DFT results

formula & space group & functional & result \\
\hline
EuBi$_3$O$_4$Cl$_4$ & #25 & r²SCAN+rVV10 & absolute local spin moment on Eu including SOC 5.99 Bohr magnetons; net spin magnetisation including spin-orbit coupling 5.98 μB per formula unit \\
HgVSbI$_6$ & #149 & r²SCAN+U+rVV10 & absolute local spin moment on V including SOC 2.64 Bohr magnetons; net spin magnetisation including spin-orbit coupling 2.61 μB per formula unit \\